DFT results

1. AuCsTe in Cmcm: DFT (r2SCAN) E$_{f}$ -0.82 eV/atom
2. TiGaRuIr in R-3m, 2 + 2 superlattice: SevenNet-l3i5 (machine-learned potential) E$_{f}$ -0.75 eV/atom